Computed values

1. NpI3, nanosheet: r²SCAN ionisation energy 5.04 eV
2. ordered SnSe0.75Te0.25, nanosheet, in-plane strain: +2.25%, biaxial: HSE06 ionisation energy 4.92 eV
3. AgAs2BiSe6, nanosheet, keeping the AgP2BiSe6 lattice: AM05 (remark: doubtful) ionisation energy 5.53 eV
4. Sn2PtS6, nanosheet: LDA ionisation energy 6.51 eV